According to ωB97M-V/C-PCM//B3LYP-D4, the aqueous oxidation of the Si-Si bond of SiH2(OH)-SiH2CH3 (a cluster model of carbon-doped silicon) by H2O2 (multistep oxidation in 1 M etchant with 3 extra explicit solvent waters) (remark: this method missed its lab check; the change with temperature is unreliable) has a log₁₀(k_TST/s⁻¹) per bond (80 °C, [etchant] = 1 M) of -5.6.
At the PBE0-D3(BJ)/SMD//B3LYP-D4 level, the cleavage of the Si–Si bond in the Si cluster model SiH2(SiH3)-SiH3 by HCl in water (3 more waters included explicitly, 1 mol dm⁻³ etchant with its components already associated, proceeds directly with no adduct) (remark: this method missed its lab check; the change with temperature is unreliable) shows a log10 of the reaction rate per bond in 1/s from the Eyring equation at 80 °C with the preassociated etchant complex at 1 M of -7.5.
According to r2SCAN-D4/SMD//B3LYP-D4, the aqueous cleavage of the Si-Si bond of SiH2(OH)-SiH2CH3 (a cluster model of carbon-doped silicon) by OH⁻ (microsolvated by 3 extra waters, 1 mol/L etchant, associative route) (remark: this method missed its lab check; the change with temperature is unreliable) has a log₁₀(k_TST/s⁻¹) per bond (80 °C, [etchant] = 1 M) of 2.7.
At the r2SCAN-D4/SMD//B3LYP-D4 level, the reaction [Ga(OH)3–OSi(OH)3]⁻(aq) + HF(aq) (Ga–O cleavage, Ga silicate cluster model) (3 added explicit waters, c(etchant) = 1 mol/L, via initial addition of the new group to the metal) (remark: this method missed its lab check; the change with temperature is unreliable; the metal has fewer neighbors than in many solids, so may react far more easily than its film; the metal may hold too few waters; ωB97M-V's barriers on metals are below measured ones; forms with a further bridge, which can be much lower, were left out) shows a log₁₀(k_TST/s⁻¹) per bond (80 °C, [etchant] = 1 M) of 6.2.
At the LC-ωPBE-D3(BJ)/SMD//B3LYP-D4 level, the aqueous cleavage of the Si-N bond of Si(CH3)2(NH2)-NHSiH3 (a cluster model of SiCN) by F⁻ (3 further explicit waters, etchant at 1 mol/L, associative path) (remark: this method missed its lab check; the change with temperature is unreliable; ωB97M-V's Si-N barriers are far below those from measured etch rates) shows a log₁₀(k_TST/s⁻¹) per bond (80 °C, [etchant] = 1 M) of -4.1.
According to LC-ωPBE-D3(BJ)/SMD//B3LYP-D4, the aqueous cleavage of the Ge-H bond of GeH(GeH3)2-H (a cluster model of germanium) by F⁻ with NH4⁺ (3 more waters included explicitly, 1 mol dm⁻³ etchant with its components already associated, proceeds directly with no adduct) (remark: this method missed its lab check; the change with temperature is unreliable; ωB97M-V's barriers for Ge and SiGe are far above those from measured etch rates) has a log10 of the reaction rate per bond in 1/s from the Eyring equation at 80 °C with the preassociated etchant complex at 1 M of -10.9.
At the LC-ωPBE-D3(BJ)/SMD//B3LYP-D4 level, the cleavage of the Si-N bond in Si(NH2)3-NHSiH3 (a Si3N4 model cluster) by aqueous F⁻ (microsolvated by 3 extra waters, 1 mol/L etchant, associative route) (remark: this method missed its lab check; the change with temperature is unreliable; ωB97M-V's Si-N barriers are far below those from measured etch rates) shows a log₁₀(k_TST/s⁻¹) per bond (80 °C, [etchant] = 1 M) of -2.7.
According to LC-ωPBE-D3(BJ)/SMD//B3LYP-D4, the attack by water, facilitated by aqueous H2PO4⁻, that cleaves the Si–N linkage of a SiF3-NHSiH3 cluster representing silicon nitride (microsolvated by 3 extra waters, 1 mol/L etchant, associative route) (remark: this method missed its lab check; the change with temperature is unreliable; ωB97M-V's Si-N barriers are far below those from measured etch rates) has a log₁₀(k_TST/s⁻¹) per bond (80 °C, [etchant] = 1 M) of 5.4 and a log₁₀(k_TST/s⁻¹) per bond (160 °C, [etchant] = 1 M) of 6.9.
According to DLPNO-CCSD(T)/CBS//B3LYP-D4 plus ωB97M-V/SMD solvation, silicon–hydrogen bond hydrolysis in Si(OH)3-H by liquid water (3 additional explicit water molecules, pure water, associative mechanism) (remark: this method missed its lab check; the change with temperature is unreliable) has a log10 of the Eyring rate constant per bond (s⁻¹) in pure water at 80 °C of -5.4 and a log10 of the Eyring rate constant per bond (s⁻¹) in pure water at 160 °C of -3.6.
At the r2SCAN-D4/SMD//B3LYP-D4 level, W-O bond breaking by HF(aq) plus H3O⁺(aq) in WO3 modeled as a WO2(OH)-OWO2OH cluster (pathway with the new ligand coordinating to the metal first, 3 additional explicit waters, preformed etchant complex at 1 mol/L) (remark: this method missed its lab check; the change with temperature is unreliable; the metal has fewer neighbors than in many solids, so may react far more easily than its film; the metal may hold too few waters; ωB97M-V's barriers on metals are below measured ones; forms with a further bridge, which can be much lower, were left out) shows a log10 of the reaction rate per bond in 1/s from the Eyring equation at 80 °C with the preassociated etchant complex at 1 M of 5.0.
According to PBE0-D3(BJ)/SMD//B3LYP-D4, the aqueous cleavage of the Si-Cl bond of Si(OSiH3)(OH)2-Cl (a cluster model of SiO2 with leftover Cl) by HF2⁻ (3 further explicit waters, etchant at 1 mol/L, associative path) (remark: this method missed its lab check; the change with temperature is unreliable) has a log₁₀(k_TST/s⁻¹) per bond (80 °C, [etchant] = 1 M) of 6.3.
At the r2SCAN-D4/SMD//B3LYP-D4 level, the aqueous cleavage of the Ge-H bond of GeH(GeH3)2-H (a cluster model of germanium) by HF (no further explicit waters, etchant at 1 mol/L, direct path with no adduct) (remark: this method missed its lab check; the change with temperature is unreliable; ωB97M-V's barriers for Ge and SiGe are far above those from measured etch rates) shows a log₁₀(k_TST/s⁻¹) per bond (80 °C, [etchant] = 1 M) of -12.0.
At the PBE0-D3(BJ)/SMD//B3LYP-D4 level, the aqueous cleavage of the Si-C bond of Si(CH3)2(OH)-CH3 (a cluster model of a low-k organosilicate) by F⁻ (3 further explicit waters, etchant at 1 mol/L, direct path with no adduct) (remark: this method missed its lab check; the change with temperature is unreliable) shows a log₁₀(k_TST/s⁻¹) per bond (80 °C, [etchant] = 1 M) of -14.2.
At the r2SCAN-D4/SMD//B3LYP-D4 level, the aqueous cleavage of the P-O bond of PH(O)(OCH2CH3)-OCH2CH3 by OH⁻ (3 further explicit waters, etchant at 1 mol/L, associative path) (remark: this method missed its lab check; the change with temperature is unreliable) shows a log₁₀(k_TST/s⁻¹) per bond (80 °C, [etchant] = 1 M) of 1.7.
According to r2SCAN-D4/SMD//B3LYP-D4, the aqueous cleavage of the Si-O bond of Si(OSiH3)2F-OSiH3 (a cluster model of SiO2) by NH2O⁻ (3 further explicit waters, etchant at 1 mol/L, associative path) (remark: this method missed its lab check; the change with temperature is unreliable) has a log₁₀(k_TST/s⁻¹) per bond (80 °C, [etchant] = 1 M) of 5.0.
According to ωB97M-V/C-PCM//B3LYP-D4, the aqueous cleavage of the Si-O bond of SiH(OSiH3)2-OSiH3 (a cluster model of hydrogen silsesquioxane) by HF with H3O⁺ (3 further explicit waters, etchant at 1 mol/L, its parts already together, associative path) (remark: this method missed its lab check; the change with temperature is unreliable) has a log10 of the reaction rate per bond in 1/s from the Eyring equation at 80 °C with the preassociated etchant complex at 1 M of -1.4.
At the PBE0-D3(BJ)/SMD//B3LYP-D4 level, the cleavage of the Si–O bond in Si(OH)3-OH by aqueous HF (microsolvated by 2 extra waters, 1 mol/L etchant, associative route) (remark: this method missed its lab check; the change with temperature is unreliable) shows a log₁₀(k_TST/s⁻¹) per bond (80 °C, [etchant] = 1 M) of 1.4.
At the LC-ωPBE-D3(BJ)/SMD//B3LYP-D4 level, the aqueous cleavage of the Ge-Si bond of GeH2(SiH3)-SiH3 (a cluster model of SiGe) by HO2⁻ (keeping its O-O bond) (3 further explicit waters, etchant at 1 mol/L, direct path with no adduct) (remark: this method missed its lab check; the change with temperature is unreliable; rough, as its top isn't a saddle; ωB97M-V's barriers for Ge and SiGe are far above those from measured etch rates) shows a log₁₀(k_TST/s⁻¹) per bond (80 °C, [etchant] = 1 M) of -8.5.
According to LC-ωPBE-D3(BJ)/SMD//B3LYP-D4, the aqueous cleavage of the Si-O bond of SiF3-OSi(CH3)3 (a cluster model of a silylated oxide or low-k film) by water (3 further explicit waters, in pure water, associative path) (remark: this method missed its lab check; the change with temperature is unreliable; a lower path may exist) has a log10 of the Eyring rate constant per bond (s⁻¹) in pure water at 80 °C of 1.3 and a log10 of the Eyring rate constant per bond (s⁻¹) in pure water at 160 °C of 2.1.
At the DLPNO-CCSD(T)/CBS//B3LYP-D4 plus ωB97M-V/SMD solvation level, Si–O scission by HF2⁻(aq) at the SiF2-O linkage of the ring cluster SiF2O(SiH2O) representing strained SiO2 (microsolvated by 3 extra waters, 1 mol/L etchant, associative route) (remark: this method missed its lab check; the change with temperature is unreliable) shows a log₁₀(k_TST/s⁻¹) per bond (80 °C, [etchant] = 1 M) of 6.2.
According to DLPNO-CCSD(T)/CBS//B3LYP-D4 plus ωB97M-V/SMD solvation, the Si-Si bond-breaking attack of HF2⁻(aq) on the Si(OH)3-SiH3 cluster model of silicon (microsolvated by 2 extra waters, 1 mol/L etchant, associative route) (remark: this method missed its lab check; the change with temperature is unreliable) has a log₁₀(k_TST/s⁻¹) per bond (80 °C, [etchant] = 1 M) of 3.8.
At the r2SCAN-D4/SMD//B3LYP-D4 level, the aqueous cleavage of the Si-O bond of SiF2-O in the ring SiF2O(SiH2O) (a cluster model of strained SiO2) by acid hydrolysis with H3O⁺ (3 further explicit waters, etchant at 1 mol/L, associative path) (remark: this method missed its lab check; the change with temperature is unreliable; rough, as its top isn't a saddle; probably too high, as the hydronium must stay beside the bond) shows a log₁₀(k_TST/s⁻¹) per bond (80 °C, [etchant] = 1 M) of 6.4 and a log₁₀(k_TST/s⁻¹) per bond (160 °C, [etchant] = 1 M) of 6.0.
According to r2SCAN-D4/SMD//B3LYP-D4, the aqueous cleavage of the Ga-O bond of Ga(OH)2(H2O)-OSn(OH)3 (a cluster model of an oxide of In, Ga, Zn or Sn, such as IGZO or ITO) by HF with H3O⁺ (3 further explicit waters, etchant at 1 mol/L, its parts already together, a path on which the metal first binds the new group) (remark: this method missed its lab check; the change with temperature is unreliable; the metal has fewer neighbors than in many solids, so may react far more easily than its film; the metal may hold too few waters; ωB97M-V's barriers on metals are below measured ones; forms with a further bridge, which can be much lower, were left out) has a log10 of the reaction rate per bond in 1/s from the Eyring equation at 80 °C with the preassociated etchant complex at 1 M of 8.5.
At the LC-ωPBE-D3(BJ)/SMD//B3LYP-D4 level, the breaking of the silicon-silicon bond in SiH(OH)2-SiH3 (a molecular model of silicon) by the F⁻ ion in water (microsolvated by 3 extra waters, 1 mol/L etchant, associative route) (remark: this method missed its lab check; the change with temperature is unreliable) shows a log₁₀(k_TST/s⁻¹) per bond (80 °C, [etchant] = 1 M) of 1.3.